First-principles data

monoclinic ordered LiBa$_{0.5}$Sr$_{0.25}$Ca$_{0.25}$P (C2/m) | PBEsol | volume per atom 22.2 Å³ per atom
tetragonal Y$_{2}$ScAu$_{2}$ (P4/mbm), neutral O$_{i}$ center, 30-site supercell | HSEsol | D(E) averaged from about 0.4 eV below to about 0.4 eV above E$_{F}$ 0.844 states/eV per atom
trigonal BaLaPd$_{2}$Sb$_{2}$ (P$\bar{3}$m1) | r2SCAN (remark: doubtful) | D(E) averaged from about 0.4 eV below to about 0.4 eV above E$_{F}$ 0.390 states/eV per atom
(110) tetragonal ordered ScSe$_{0.8}$S$_{0.2}$ surface (I4/m), 12.0 Å thick | HSE06 (remark: doubtful: it includes the strain energy of another functional's geometry) | surface energy 0.67 J m-2
GaAl2BAs4 (Pmm2), neutral B vacancy, 64-atom cell, from the pure elements | HSE06 (remark: doubtful: it includes the strain energy of another functional's geometry) | E$_{f}$ 2.30 eV
trigonal PtAs (P$\bar{3}$m1), Ni$_{Pt}$ center, 1 out of 18 | SevenNet-l3i5 (machine-learned potential) | substitution energy 0.96 eV
rhombohedral Co$_{3}$GaN (R$\bar{3}$m), O$_{N}$ center, 1 out of 7 | r2SCAN | unit-cell edge length a 5.271 angstrom | lattice parameter c 6.456 angstrom | mean distance between the dopant and its 6 nearest neighbours 1.896 angstrom | ΔV/V (per-atom volumes) 0.399 %
La2GeI2 (R-3m), sheet, 3 layers | HSE06 | theoretical electronic band gap 0.72 eV
hexagonal VB$_{2}$, Cl$_{B}$ center, 1 out of 16 | GAM (remark: doubtful: it relaxed to a cell whose proportions differ from the given one's by over 8%) | D(E) averaged from about 0.4 eV below to about 0.4 eV above E$_{F}$ 0.429 states/eV per atom
Ga2AlAs3 (P31m) | r2SCAN | harmonic mean of the directional hole effective masses 0.198 m_e
triclinic In$_{3}$Bi$_{3}$Te$_{2}$Se$_{4}$ (P1) | GAM | effective mass of electrons 0.68 m_e
trigonal GaB$_{2}$P$_{2}$Sb (P3m1) | r2SCAN | unit-cell edge length a 3.600 angstrom | lattice parameter c 8.907 angstrom | volumetric mass density 4.568 g cm⁻³ | average nearest-neighbor distance 2.121 angstrom | smallest interatomic separation 1.951 angstrom
tetragonal HfMoN (P4/nmm) | r2SCAN | unit-cell edge length a 3.179 angstrom | lattice parameter c 7.802 angstrom
La4YSn3 (I4/mcm) | r2SCAN | unit-cell edge length a 12.60 angstrom | lattice parameter c 6.390 angstrom | volumetric mass density 6.556 g cm⁻³ | average nearest-neighbor distance 3.258 angstrom | smallest interatomic separation 3.168 angstrom
monoclinic CrGaSe$_{3}$ (Cc), Pb$_{Cr}$ center, 1 out of 6 | LDA | total spin moment per cell 14 Bohr magnetons | largest atomic spin magnetic moment 3.325 Bohr magnetons
HfZrVS6 (P312) | LDA | D(E) averaged from about 0.2 eV below to about 0.2 eV above E$_{F}$ 0.544 states/eV per atom | spin polarization near the Fermi level 95.28 % | largest atomic spin magnetic moment 0.945 Bohr magnetons
tetragonal La$_{4}$Cu$_{2}$O (I4/mmm), S$_{O}$ center, 1 out of 5 | r2SCAN+D4 | substitution energy 2.72 eV
rhombohedral FeGa (R$\bar{3}$m), Si$_{Fe}$ center (site 1 of 3), 1 out of 13 | r2SCAN+rVV10 | D(E) averaged from about 0.4 eV below to about 0.4 eV above E$_{F}$ 0.485 states/eV per atom | spin polarization near the Fermi level -52.40 % | total spin moment per cell 25.77 Bohr magnetons | largest atomic spin magnetic moment 2.400 Bohr magnetons
(010) rhombohedral ordered Cd$_{0.8}$Hg$_{0.2}$Se$_{0.4}$Te$_{0.6}$ surface (R3m), 6.7 Å thick | HSE06 | theoretical smallest valence-to-conduction band gap at the same k-point 2.027 eV
(10$\bar{1}$1) rhombohedral W$_{6}$Ni$_{7}$ surface (R$\bar{3}$m), 12.1 Å thick | HSE06 | workfunction 4.55 eV
orthorhombic BeZnTe$_{2}$ (Pmn2$_{1}$) | vdW-DF3-opt1 (remark: doubtful: it includes the strain energy of another functional's geometry) | E$_{form}$ -0.38 eV per atom
Sr2HfBiO6 (P21/c), (010) surface, 8.9 Å film | r2SCAN (remark: doubtful: a missing or small moment may come from starting with too little spin, or none) | D(E) averaged from about 0.2 eV below to about 0.2 eV above E$_{F}$ 0.205 states/eV per atom
rhombohedral Ba$_{2}$BiTaO$_{6}$, neutral Ta$_{Bi}$ center, 40-site supercell | PBEsol (remark: doubtful) | total spin moment per cell 0.500 Bohr magnetons | largest atomic spin magnetic moment 0.155 Bohr magnetons
Mn2Al (I4/mmm), Re substituting for Mn, 1 in 18 | r2SCAN | substitution energy -0.20 eV
(010) orthorhombic Ga$_{5}$Ge surface (Cmmm), 11.9 Å thick | LDA (remark: doubtful) | D(E) averaged from about 0.2 eV below to about 0.2 eV above E$_{F}$ 0.436 states/eV per atom
tetragonal CaPtZnAl$_{2}$ (I4mm), neutral V$_{Al}$ center, 25-atom supercell, elemental reference states | PBEsol | E$_{f}$ 1.91 eV
(100) tetragonal CoGaGe surface (P4/nmm), 11.8 Å thick | LDA | magnetic moment per atom 0.00 μB/atom
triclinic HfBr$_{2}$I$_{2}$ (P$\bar{1}$), Cl$_{I}$ center, 1 out of 12 | r2SCAN+D3(BJ) | unit-cell edge length a 6.945 angstrom | length of lattice vector b 7.087 angstrom | lattice parameter c 7.908 angstrom | mean distance between the dopant and its 2 nearest neighbours 2.583 angstrom | ΔV/V (per-atom volumes) -1.105 %
(100) orthorhombic RuB surface (Immm), 5.8 Å thick | r2SCAN+SOC | D(E) averaged from about 0.2 eV below to about 0.2 eV above E$_{F}$ 0.497 states/eV per atom
(110) tetragonal HfZrAuAg surface (P4mm), 4.9 Å thick | HSE06 | theoretical electronic band gap 0.00 eV
monoclinic La$_{3}$Ni$_{4}$Ga$_{2}$ (C2/m) | SOGGA | D(E) averaged from about 0.4 eV below to about 0.4 eV above E$_{F}$ 0.782 states/eV per atom
monoclinic MgGa$_{5}$ (C2/m) | LDA | D(E) averaged from about 0.2 eV below to about 0.2 eV above E$_{F}$ 0.350 states/eV per atom